{"compound": "HfO2(-111) (monoclinic, chlorinated, terminal Cl 2.3/nm², bridging Cl 6.9/nm²)", "system": "(cyclopentadienyl)tris(dimethylamido)hafnium adsorbed, supercell area of 1.31 nm²", "method": "transition-state theory on r2SCAN+rVV10", "remark": "not checked against measurements; includes the strain of a crowded layer", "Arrhenius activation energy of molecular desorption at 250 °C [eV]": 0.63, "log₁₀ of the Arrhenius prefactor for desorption of the intact molecule, in s⁻¹, at 250 °C": 18.9, "log10 of the molecular desorption rate constant in s⁻¹ at 150 °C": 11.4, "log10 of the molecular desorption rate constant in s⁻¹ at 250 °C": 12.9}